## the aqueous equilibrium [Ti(OH)4(H2O)2] + HNO2 ⇌ [Ti(NO2)(OH)3(H2O)] + 2 H2O, ligand, in any protonation state: nitrite
PBE0-D3(BJ)/SMD//B3LYP-D4 with 12 explicit outer waters results
remark: not checked against measurements, and ωB97M-V/SMD's mean absolute error on binding constants is 1.8 log units
base-10 logarithm of the equilibrium constant at 25 °C: 6.4